First-principles data

crystal	case	functional	total energy per atom referenced to zero strain [meV atom⁻¹]	uniaxial stress (tension positive) [GPa]
beta-ZnMoO4	uniaxial strain ε = -1.5% along [001]	MACE-MPA-0 (machine-learned potential)	1.176	-2.155